DFT results

[revTPSS] rhombohedral ordered In0.5Al0.5N (R3m, #160), +1.6% strain along [0001], no Poisson relaxation: theoretical bandgap energy = 0.23 eV [experimental value: In0.5Al0.5N (alloy, wurtzite, P63mc): optical gap 2.56 eV (film, sputtered on sapphire, degenerate n-type 10^20-10^21 cm-3, Burstein-Moss shifted)]
[r²SCAN0] Ga3PAs2 (I-4m2), on the lattice of Al3PAs2: theoretical bandgap energy = 2.35 eV